the bond scission of adsorbed CH<sub>3</sub>CH<sub>2</sub>CH<sub>2</sub>CH<sub>3</sub> that gives CH<sub>3</sub>CH<sub>2</sub>CH<sub>2</sub>CH<sub>2</sub>* and H* on ruthenium (0001) was studied in r²SCAN+rVV10//rev-vdW-DF2 (remark: not checked against measurements), where its reaction energy (each species adsorbed separately) equals -0.36 eV.